First-principles data

rev-vdW-DF2 gives an ordered monolayer of the amine C10H6F17N (R-NH2 → RNH2*, R = 1H,1H,2H,2H-perfluorodecyl) on bare α-Al2O3(0001) (remark: this kind of calculation missed its lab check) an optimal packing density among 2.04, 2.56 and 3.41 (lowest energy per molecule) of 2.04 molecules/nm².